Calculated properties

crystal  system  functional  remark  result
t-ZrO2 (001) slab in vacuum (P42/nmc, 6 cation layers)  2 O removed from each face of the 26 Å² slab cell with 2 F added for each one, indexed using cell edges of 3.6, 3.6 and 5.2 Å  r²SCAN+rVV10  not checked against measurements; it may have no barrier to the lower form; only metastable  cation sublattice layer spacing L1–L2 (L1 at the face with the higher vacuum level E_vac) 2.789 angstrom; cation sublattice layer spacing L2–L3 (L1 at the face with the higher vacuum level E_vac) 2.552 angstrom; cation sublattice layer spacing L3–L4 (L1 at the face with the higher vacuum level E_vac) 2.558 angstrom; cation sublattice layer spacing L4–L5 (L1 at the face with the higher vacuum level E_vac) 2.558 angstrom; cation sublattice layer spacing L5–L6 (L1 at the face with the higher vacuum level E_vac) 2.788 angstrom
unsupported 6-cation-layer HfO2 (100) slab cleaved from the antipolar Pbca phase  Miller indices based on a 10.0 × 5.2 × 5.0 Å unit cell, relaxed in-plane lattice constants, areas taken before relaxation, unpassivated  r²SCAN+rVV10  not checked against measurements  d_1,2 (cation layers numbered from the surface, mean of both surfaces) 2.241 angstrom; d_2,3 (cation layers numbered from the surface, mean of both surfaces) 2.689 angstrom; d_3,4 (cation layers numbered from the surface, mean of both surfaces) 2.290 angstrom
t-Hf0.5Zr0.5O2 (001) slab in vacuum (P42/nmc, 2 cation layers)  Miller indices referred to a 3.6 × 3.6 × 5.2 Å cell, alternating Hf and Zr planes, 2 H2O adsorbed per 26 Å² cell on each surface  r²SCAN+rVV10  not checked against measurements; the film left that phase as it relaxed, and what it became depends on the search  d_1,2 (cation layers numbered from the surface, mean of both surfaces) 2.538 angstrom